crystal; symmetry; theory; remark; total magnetic moment per atom [μ_B/atom]
ordered Hf0.875Ti0.125O2; P-1, No. 2; HSE06 hybrid DFT; -; 0.00
Sr4Zn3Si5 (strontium zinc silicide); P63/mmc, No. 194; r2SCAN meta-GGA; -; 0.00
NbMo intermetallic; Cmmm, No. 65; r2SCAN meta-GGA; -; 0.00
ordered Mg0.25Cd0.75S; I-42m, No. 121; r2SCAN meta-GGA; -; 0.00
ZnBeTe2 (zinc beryllium telluride); P-4m2, No. 115; r2SCANh; -; 0.00
BaAl2O7B2; R32, No. 155; rev-vdW-DF2; -; 0.00
Hf3AlC (hafnium aluminum carbide); Pm-3m, No. 221; r2SCAN meta-GGA; -; 0.00
NaNdBr4; P-1; r2SCAN meta-GGA; 4f moments left out; 0.00
MnAl2O4 spinel; Fd-3m; HSE06 hybrid DFT; -; 0.00
ScVB4 (scandium vanadium boride); P6/mmm, No. 191; r2SCAN meta-GGA; -; 0.00
Ag6CrCl12 (silver chromium chloride); R-3, No. 148; r2SCAN meta-GGA; the magnetic order is undecided; 0.14
NiAs-type TiSb; -; DFT-LDA; -; 0.00
IrNdGeSi; Cmcm, No. 63; r2SCAN meta-GGA; 4f moments left out; 0.00
GaVSe2O8; P21/c; r2SCAN+U+rVV10; -; 0.00
V2RuC (vanadium ruthenium carbide); P63/mmc, No. 194; r2SCAN meta-GGA; -; 0.00
Ca2Ti3O8; C2/m; HSEsol; -; 0.00
LuWO4 (lutetium tungsten oxide); P2/c, No. 13; r2SCAN+U; -; 0.00
perovskite VYO3; Pnma, No. 62; r2SCAN+rVV10; the magnetic order is undecided; 0.40
Rb2P3 (rubidium phosphide); Fmmm, No. 69; r2SCAN+rVV10; -; 0.00
BaNd2O4 (barium neodymium oxide); Pnma, No. 62; r2SCAN meta-GGA; 4f moments left out; 0.00
Sc2S3 (scandium sulfide); Fddd, No. 70; r2SCAN+rVV10; -; 0.00
MgMnSe2 (magnesium manganese selenide); R-3m, No. 166; r2SCAN meta-GGA; -; 0.00
WLiP2O7; C2, No. 5; r2SCAN+U; -; 0.00
Nb3Te4Se2; C2/m, No. 12; r2SCAN+rVV10; -; 0.00